Simulation summary

compound	symmetry	functional	result
tetragonal Cs5AuO2Te	P4/mmm	PBEsol	theoretical smallest valence-to-conduction band gap at the same k-point 1.281 eV
AlB4P4Sb	I-4	PBEsol	ΔEf -0.19 eV atom⁻¹